Simulation summary

[MACE-MPA-0 (machine-learned potential)] ordered Ba0.75Sr0.25PdTe [C2]: bulk modulus = 46 GPa
[HSE06 hybrid DFT] Zr3Co2PdAl3 [P31m], neutral missing aluminum atom (v_Al), simulation box of 27 atoms: N(E) within ~0.4 eV of E_F = 0.447 states/eV per atom
[r2SCAN meta-GGA] CsK2I3 [I4/mmm]: bulk modulus = 11 GPa
[PET-MAD-S 1.6+D3(BJ) (machine-learned potential)] Ca2CdSb2 [Cmc21], (010) surface, 8.6 Å film: E_surf = 0.81 J/m2
[SOGGA] (11-20) MgSc2Au4In surface [R-3m], 4.7 Å thick film: workfunction = 4.14 eV
[GGA-PBEsol] ZrNiCuAl [P-3m1], neutral missing nickel atom (v_Ni), simulation box of 32 atoms: N(E) within ~0.4 eV of E_F = 0.577 states/eV per atom
[r2SCAN meta-GGA] (100) ScPdAuAg surface [I-4m2], 8.0 Å thick film: E_surf = 1.45 J/m2
[GGA-PBEsol] CdHg3ZnTe5 [Imm2]: bulk modulus = 43 GPa
[r2SCAN meta-GGA] Rh2Al5 [P63/mmc], gallium atom occupying an aluminum lattice site (Ga_Al) (next to 6 Al and 6 Rh), 1-in-20 replacement: a = 7.900 Å, c lattice constant = 7.840 Å, average of the 12 shortest interatomic distances from the doping site = 2.662 Å, change in cell volume per atom = 0.088 %
[MGGAC] (110) MgYCu2 surface [Fm-3m], 9.3 Å thick film: N(E) within ~0.2 eV of E_F = 0.715 states/eV per atom
[DFT-LDA] (010) BeHg5Te6 surface [Cm], 6.7 Å thick film: conduction band minimum below the vacuum level = 4.24 eV
[r2SCAN+rVV10] SnBiSe [P3m1], Pb substituting for Bi (next to 3 Bi and 3 Se), 1 in 8: a = 4.290 Å, c lattice constant = 11.20 Å, average of the 6 shortest interatomic distances from the doping site = 3.170 Å, change in cell volume per atom = -1.387 %
[HSE06+D3(BJ)] ordered Hf0.25Zr0.75S1.5Se0.5 [P2/m]: heat of formation = -1.78 eV/atom
[r2SCAN meta-GGA] YRhAuAg [Pmmm], cadmium atom occupying a silver lattice site (Cd_Ag), 1-in-8 replacement: N(E) within ~0.4 eV of E_F = 0.299 states/eV per atom
[HSE06 hybrid DFT] (001) Pd8InSn2 surface [Immm], 12.1 Å thick film: workfunction = 4.69 eV
[evGW@r2SCAN] Rb2CaCl2I2 [I4/mmm]: theoretical largest spacing between adjacent energy levels near the Fermi level = 7.033 eV, theoretical energy gap between occupied and unoccupied states = 7.033 eV
[r2SCAN+SOC] Sr2Rh4AgSb3 [P-4m2], Au substituting for Rh (site 1 of 3), 1 in 16: N(E) within ~0.4 eV of E_F = 0.637 states/eV per atom
[vdW-DF2] Mg4YPt5 [P4/mmm], neutral Pt-on-Mg antisite (10-fold site), 40-atom cell: N(E) within ~0.4 eV of E_F = 0.341 states/eV per atom
[GGA-PBEsol] TiCuAgF8 [P3m1] (remark: doubtful: the cell and its end members may not have kept one structure): energy of mixing ΔE_mix (reference states: TiAg2F8 and TiCu2F8, both in space group P-3m1) = 14.90 meV atom⁻¹
[rev-vdW-DF2] WSnS4 [C2/m], sheet, 2 layers (remark: doubtful): workfunction = 6.07 eV
[r2SCAN+SOC] ordered SrPd2P0.5As1.5 [P-4m2], germanium atom occupying an arsenic lattice site (Ge_As) (5-fold site), 1-in-12 replacement: N(E) within ~0.4 eV of E_F = 0.469 states/eV per atom
[SG4] IrIn6 [P4/mmm], nickel atom occupying an iridium lattice site (Ni_Ir), 1-in-4 replacement: N(E) within ~0.4 eV of E_F = 0.490 states/eV per atom
[r2SCAN+rVV10+SOC] Ag8CuIn3 [P3m1], neutral missing silver atom (v_Ag) (site 6 of 8), simulation box of 48 atoms (remark: doubtful: the cells may differ in a second way, such as a distortion that only some of them made, so their differences needn't come from the stated change): N(E) within ~0.4 eV of E_F = 0.290 states/eV per atom
[r2SCAN meta-GGA] IrPd2AgO6 [R3]: crystal density = 8.593 g/cm3, average nearest-neighbor distance ⟨d_NN⟩ = 2.016 Å, a = 5.283 Å, c lattice constant = 14.61 Å, average nearest-neighbor distance around Pd (CN = 6) = 2.112 Å